gaseous [InH3]2, name: indium trihydride dimer
functional: ωB97X-D3(BJ)
In–In interatomic distance: 2.865 Å
shortest d(In–H): 1.702 Å